DFT results

- amorphous SiO2 of low density, reaction Si-O + H2 → Si-H + H-O of one molecule with one Si-O bond, at one 1.62 Å bond picked for a low transition state, with the attacked Si bonded to 4 O, and the leaving O to 2 Si at an angle of 129° to the bond: rev-vdW-DF2 on r²SCAN+rVV10 geometries (remark: the same calculation in r2SCAN+rVV10 missed its lab check on reaction energies; the glass is a bond-switching model) energy change on reaction, starting from the free gas and the gas-free glass (negative when favoured) 1.30 eV
- saturated AlN(10-10) with one Al–NH2 bond per topmost Al and one N–H bond per topmost N, band of the bend of NH bonded to Al and Hf (mixed with the antisymmetric Al-N stretch of NH bonded to three Al; the lower in wavenumber of 2 such; one mode per cell) at the reacting site after the step N-H* + Hf(NEtMe)4 → N-Hf(NEtMe)3* + HNEtMe, slab model with a cell area of 0.9 nm²: PBEsol (remark: not checked against measurements; the product may have lower forms; rough, from few k-points) infrared intensity per cell, sum of the two in-plane polarizations 200 km/mol
- Li and Y co-doped wurtzite ZnO (8.33% and 8.33% of cation sites, respectively), no applied stress, one quasirandom Zn40Li4Y4O48 supercell, lowest-energy route found for polarity inversion of 48 f.u., path unconstrained: LDA (remark: not checked against measurements) barrier height for polarization switching 45.2 meV per formula unit
- W, diffusion of W-site Mo via W vacancies, path: the lowest for long-range travel: PBEsol (remark: a rival form or path lies close; this method missed its lab check) lowest principal value of the elastic dipole difference, saddle point minus orientation-averaged ground state (positive = expansive) -4.9 eV, middle principal value of the elastic dipole difference between the transition state and the orientational average of the ground state, positive for expansion 4.2 eV, highest principal value of the activation elastic dipole tensor (saddle point minus orientation-averaged ground state, positive for expansion) 4.3 eV